DFT results

Compound & Symmetry & Case & Functional & Result \\
\hline
Ba$_{3}$Ga(BO$_{3}$)$_{3}$ & R-3 & - & DFT (r2SCAN) & highest lattice vibrational frequency 1323 cm^-1; highest long-wavelength LO phonon frequency ω$_{LO}$ 1309 cm^-1; average phonon frequency 462 cm^-1; Debye temp. (from avg. phonon frequency) 886 K; largest phonon DOS gap 245 cm^-1; E$_{ZPE}$ 85.9 meV/atom \\
Ba$_{3}$ZnNb$_{2}$O$_{9}$ & P-3m1 & evaluated at temperature T = 300 K & DFT (r2SCAN) & phonon frequency below which 50% of the heat is carried for a grain size of 100 nm 95 cm^-1; phonon frequency below which 90% of the heat is carried for a grain size of 100 nm 326 cm^-1 \\